Computed values

| formula | space group | case | functional | nearest N–Al separation [Å] | nearest N–Ti separation [Å] | d(N–nearest occupied ideal Al site) [Å] | N displacement from the center of the nearest Al vacancy [Å] |
|---|---|---|---|---|---|---|---|
| titanium trialuminide (TiAl3) | #139 | one N atom captured by the Al monovacancy, energetically most favorable Al site, N adjacent to 3 Al and 2 Ti | DFT-r2SCAN | 1.96 | 1.96 | 1.86 | 2.0 |